DFT results

## Hf₂ZrScSi₂Ge₂ (Pm, #6)
DFT-LDA results
remark: doubtful: it includes the strain energy of another functional's geometry
mixing energy relative to HfZrSiGe and HfScSiGe in the Pmn21 structure: -0.174 meV atom⁻¹